## InSnI3 [C2/m]
LDA results
electron effective mass m*: 0.42 m0

## InGa₅P₄As₂ [C222, orthorhombic], Zn incorporated on the Ga sublattice (Zn_Ga) (site 1 of 3), 1 in every 10 substituted
MACE-MPA-0+D3(BJ) (machine-learned potential) results
energy of substitution: 0.4 eV

## In₃Ga₄P₃As₄ [Cm, monoclinic], Si incorporated on the P sublattice (Si_P) (site 2 of 3), 1 in every 9 substituted
HSE06 results
remark: doubtful
energy of substitution: 2.2 eV

## Sr2ZrAlO6 [Fm-3m], neutral Sr vacancy, 30-atom cell, from the pure elements
PBEsol results
defect formation energy: 9.1 eV